DFT results

* ordered In0.5Al0.5P (P-4m2), platinum interstitial defect: DFT-r2SCAN (remark: the spin is unsure; a lower state may be missing) number of unpaired electrons in the +2 charge state 0.0, number of unpaired electrons in the +1 charge state 1, number of unpaired electrons in the 0 charge state 0.0, Pt site-projected magnetic moment inside the PAW augmentation sphere, defect charge +1 0.20 μB
* GaAlSb2 (P-4m2), Ta on Ga's site, an ordered alloy: r2SCAN+rVV10 (remark: the spin is unsure) number of unpaired electrons in the +1 charge state 1, number of unpaired electrons in the 0 charge state 2, Ta site-projected magnetic moment inside the PAW augmentation sphere, defect charge +1 0.68 μB, Ta site-projected magnetic moment inside the PAW augmentation sphere, defect charge 0 1.22 μB
* ordered Hf0.5Zr0.5O2 (P2_1), nitrogen interstitial defect, chemically ordered alloy: DFT-r2SCAN (remark: the spin is unsure; a lower state may be missing) number of unpaired electrons in the +2 charge state 1
* MgZnSe2 (P-4m2), Mn on Mg's site, an ordered alloy: r2SCAN+rVV10 number of unpaired electrons in the +1 charge state 4, number of unpaired electrons in the 0 charge state 5, Mn site-projected magnetic moment inside the PAW augmentation sphere, defect charge +1 4.08 μB, Mn site-projected magnetic moment inside the PAW augmentation sphere, defect charge 0 4.39 μB
* corundum-type Ga2O3, palladium interstitial defect: DFT-r2SCAN (remark: the spin is unsure; a lower state may be missing) number of unpaired electrons in the +4 charge state 0.0, number of unpaired electrons in the +3 charge state 1, number of unpaired electrons in the +2 charge state 2, number of unpaired electrons in the +1 charge state 1, number of unpaired electrons in the 0 charge state 0.0, Pd site-projected magnetic moment inside the PAW augmentation sphere, defect charge +3 0.55 μB
* rhombohedral YOF, bismuth dopant on an yttrium site: DFT-r2SCAN number of unpaired electrons in the +2 charge state 0.0, number of unpaired electrons in the +1 charge state 1, number of unpaired electrons in the 0 charge state 0.0, Bi site-projected magnetic moment inside the PAW augmentation sphere, defect charge +1 0.15 μB
* cristobalite-like GeSe2 (I-42d), bismuth dopant on a selenium site: r2SCAN+rVV10 number of unpaired electrons in the +1 charge state 0.0, number of unpaired electrons in the 0 charge state 1, number of unpaired electrons in the -1 charge state 0.0, Bi site-projected magnetic moment inside the PAW augmentation sphere, defect charge 0 0.50 μB
* ordered Mg0.75Cd0.25Te (P-43m), tin dopant on a magnesium site, chemically ordered alloy: r2SCAN+rVV10 number of unpaired electrons in the +2 charge state 0.0, number of unpaired electrons in the +1 charge state 1, number of unpaired electrons in the 0 charge state 0.0, Sn site-projected magnetic moment inside the PAW augmentation sphere, defect charge +1 0.14 μB
* AlSb (F-43m), interstitial Mn: r2SCAN+rVV10 (remark: a lower state may be missing) number of unpaired electrons in the +2 charge state 5, number of unpaired electrons in the +1 charge state 4, Mn site-projected magnetic moment inside the PAW augmentation sphere, defect charge +2 4.16 μB, Mn site-projected magnetic moment inside the PAW augmentation sphere, defect charge +1 3.74 μB
* ScAl7N8 (Cm), interstitial Pd, an ordered alloy: DFT-r2SCAN (remark: the spin is unsure; a lower state may be missing) number of unpaired electrons in the +4 charge state 0.0, number of unpaired electrons in the +3 charge state 1, number of unpaired electrons in the +2 charge state 2, number of unpaired electrons in the +1 charge state 1, number of unpaired electrons in the 0 charge state 0.0, number of unpaired electrons in the -1 charge state 1
* ordered PbZr0.5Ti0.5O3 (R3m), cobalt interstitial defect: DFT-r2SCAN (remark: a lower state may be missing) number of unpaired electrons in the +7 charge state 4, number of unpaired electrons in the +5 charge state 2, number of unpaired electrons in the +3 charge state 2, number of unpaired electrons in the +2 charge state 1, number of unpaired electrons in the 0 charge state 1, number of unpaired electrons in the -1 charge state 0.0
* YAG (Y3Al5O12) (Ia-3d), Co on Y's site: DFT-r2SCAN number of unpaired electrons in the 0 charge state 4, number of unpaired electrons in the -1 charge state 3, number of unpaired electrons in the -2 charge state 2, Co site-projected magnetic moment inside the PAW augmentation sphere, defect charge 0 3.00 μB, Co site-projected magnetic moment inside the PAW augmentation sphere, defect charge -1 2.70 μB, Co site-projected magnetic moment inside the PAW augmentation sphere, defect charge -2 1.95 μB
* rhombohedral perovskite AlLaO3, tantalum dopant on an aluminum site: DFT-r2SCAN (remark: the spin is unsure) number of unpaired electrons in the +2 charge state 0.0, number of unpaired electrons in the +1 charge state 1